First-principles data

ordered Ta<sub>0.5</sub>Nb<sub>0.5</sub>Ru<sub>2</sub>Pt [I4/mmm] was studied in DFT (r2SCAN), where its lowest Γ-point phonon frequency excluding acoustic modes (imaginary reported as negative) equals 80.22 1/cm.

K<sub>2</sub>SrCd<sub>2</sub>S<sub>4</sub> [C2/m] was studied in DFT (PBEsol), where its orientationally averaged electronic relative permittivity ε<sub>r</sub>,∞ equals 4.598 and its directionally averaged long-wavelength refractive index equals 2.144.

ordered Sc<sub>0.4</sub>In<sub>0.2</sub>Ga<sub>0.4</sub>N [I4mm] (in the unit cell of Sc<sub>2</sub>InAl<sub>2</sub>N<sub>5</sub>) was studied in hybrid DFT (HSE06), where its computed smallest valence-to-conduction band gap at the same k-point equals 2.053 eV.

Ba<sub>2</sub>ReH<sub>7</sub> [Cm] (biaxial ε<sub>∥</sub> = -0.8%, (001) plane) was studied in DFT (PBEsol) (remark: without LO-TO splitting), where its ω<sub>max</sub>(Γ) equals 2005 1/cm.

Within PET-OMat-S (machine-learned potential), L21 ZrPd<sub>2</sub>In is found to have a ΔE<sub>f</sub> of -0.70 eV per atom.

Ni2Cd3 [P-3m1] was studied in hybrid DFT (HSE06), where its mean atomic volume equals 17.5 Å³ per atom.

Ni<sub>2</sub>PdSe<sub>4</sub> [Cmmm] was studied in DFT (r2SCAN), where its density ρ equals 7.104 g/cm³, its mean nearest-neighbour distance equals 2.495 Å, its lattice parameter along the a axis equals 6.989 Å, its unit-cell parameter b equals 10.03 Å, its c-axis lattice parameter equals 3.601 Å and its average distance from the Se site to its first coordination shell equals 2.503 Å.

Within LDA (VWN), NbPt<sub>4</sub> [I4/m] is found to have a DOS near E<sub>F</sub> (about ±0.2 eV) of 1.047 states/eV per atom.